Cu3PSb (P-6m2) by PBEsol (remark: doubtful: the k-mesh, or the interpolation on it, may be too coarse) → electronic DOS in a window of about ±0.2 eV centered on the Fermi energy 0.590 states/eV per atom
Pd-Ni-Au-Sn compound PdNiAu2Sn4 (P-3m1, #164), +2.4% equibiaxial strain in (0001) by PBE → electronic DOS in a window of about ±0.2 eV centered on the Fermi energy 0.452 states/eV per atom
FeSbS2Te2 (P-6m2, #187) by SCAN → electronic DOS in a window of about ±0.2 eV centered on the Fermi energy 0.571 states/eV per atom, electron spin polarization in an energy window around E_F 8.98 %, largest atomic spin magnetic moment 2.197 Bohr magnetons
Ta-W-Ti compound TaWTi (P3m1, #156) by PBEsol → electronic DOS in a window of about ±0.2 eV centered on the Fermi energy 1.305 states/eV per atom, avg. Fermi velocity v_F 2.943 10⁵ m/s
strontium manganese bismuth oxide Sr2MnBiO6 (Fm-3m, #225) by AM05 → electronic DOS in a window of about ±0.2 eV centered on the Fermi energy 0.144 states/eV per atom, electron spin polarization in an energy window around E_F -1.46 %, largest atomic spin magnetic moment 2.802 Bohr magnetons
cubic tantalum(IV) carbide by revPBE → electronic DOS in a window of about ±0.2 eV centered on the Fermi energy 0.325 states/eV per atom, avg. Fermi velocity v_F 9.349 10⁵ m/s
lead mercury fluoride PbHgF3 (R3c, #161), in the unit cell of CaHgF3 by PBE → electronic DOS in a window of about ±0.2 eV centered on the Fermi energy 0.398 states/eV per atom
Sc-Ni compound ScNi3 (Pm-3m, #221), in the unit cell of ScPd3 by PBEsol → electronic DOS in a window of about ±0.2 eV centered on the Fermi energy 1.146 states/eV per atom, avg. Fermi velocity v_F 1.886 10⁵ m/s, electron spin polarization in an energy window around E_F -55.12 %, arithmetic mean of the Voigt and Reuss shear moduli 37.96 GPa, E_Hill 90.17 GPa, elastic constant C11 87.70 GPa
niobium platinum sulfide NbPtS4, 2D sheet by vdW-DF-C09 (remark: doubtful: the average over energy may be far from the value at the Fermi level itself, and can even change the other way) → electronic DOS in a window of about ±0.2 eV centered on the Fermi energy 0.590 states/eV per atom
Pb2Si2CGe3 (Pm, #6) by r²SCAN → electronic DOS in a window of about ±0.2 eV centered on the Fermi energy 0.101 states/eV per atom
MoReS4 (P-6m2) by LDA → electronic DOS in a window of about ±0.2 eV centered on the Fermi energy 0.560 states/eV per atom
Ta-W-Mo compound Ta2W2Mo3 (C2/m, #12), (001)-plane biaxial strain: -2.4%, cell clamped out of plane by PBEsol → electronic DOS in a window of about ±0.2 eV centered on the Fermi energy 0.439 states/eV per atom, E_strain 38.59 meV/atom, mean in-plane stress σ_∥ (positive = tensile) -16.72 GPa